DFT results

According to r²SCAN with HSE06's shift, amorphous Ge19Se73S8 (remark: a learned potential made the glass; this method failed a lab check: Tauc gap, between like materials) has a computed Eg (Tauc) of 1.697 eV.